Calculated properties

crystal & case & method & remark & ω$_{harm}$ [cm-1] \\
\hline
a-SiO$_2$ terminated by OH at an areal density of 4.1 nm⁻² & gain peak (mostly the O-C stretch of CH3 bonded to O; the higher in wavenumber of 2 such) in the infrared difference spectrum (after less before, reacting groups only, field normal to the surface, 20 cm-1 line width) of the step O-H* + O-Hf(OMe)3* → (O)2Hf(OMe)2* + MeOH (earlier: Hf(OMe)4 monomer binds at O-H and loses OMe as MeOH), simulation cell of 1.5 nm² & r2SCAN+rVV10 & such values missed their lab check in r2SCAN+rVV10; one small patch, and a learned potential made the glass; the product may have lower forms & 1128 \\